First-principles data

r2SCAN+rVV10 gives a shorted capacitor of wurtzite Al0.67Sc0.33N (0001) on Pt(111) and under Nb-ended NbN(111) (8 cation planes thick, ordered alloy with zigzag chains of the rarer cation, fcc Pt and rock-salt NbN strained to fit the film, abrupt single-domain model, polarized away from the top interface) (remark: not checked against measurements; the top electrode is strained by up to 5.0%) an out-of-plane electric field in the film (negative when opposite to the polarization) of 5.8 MV/cm.
DFT-PBEsol gives the 16-formula-unit anatase TiO2 cell containing 1 substitutional Lu_Ti and 1 interstitial H_i (lowest-energy config. found, stress σ = 0) (remark: the same calculation in r2SCAN+rVV10 missed its lab check; the rutile cell can't hold a distortion that may lower it; these methods wrongly put other TiO2 phases below rutile) an E − E_rutile of -49.6 meV per formula unit.
DFT-PBEsol predicts that the Σ9 (114)[1-10] STGB in fcc Cu (extension normal to the interface at 0 K, in-plane cell vectors frozen, 54-site bicrystal, minimum width 2.5 Å, interfaces 12 Å apart, 450 eV kinetic energy cutoff, strain relative to the solute-free bicrystal length, tensile stress positive) (remark: a lower structure of the boundary may exist; the cell's two boundaries interact; a rearranged structure's, as it has already given way in part) has a σn at ε = 9% of 12.7 GPa, a σn at ε = 12% of 15.8 GPa, a σn at ε = 15% of 18.2 GPa, a σn at ε = 16.5% of 19.1 GPa and a σn at ε = 17.25% of 19.5 GPa.
BEEF-vdW on rev-vdW-DF2 geometries predicts that an ordered monolayer of the phosphonic acid C10H6F17O3P (R-PO(OH)2 → RPO3H* + ½ H2, R = 1H,1H,2H,2H-perfluorodecyl) on bare Ir(111) (remark: not checked against measurements; a thicker slab probably binds a little more strongly; a small difference, which magnifies errors) has a ΔE per added molecule (2.24 → 2.62 molecules/nm², ΔE < 0 favorable) of -1.7 eV and a ΔE per added molecule (2.62 → 3.14 molecules/nm², ΔE < 0 favorable) of -2.0 eV.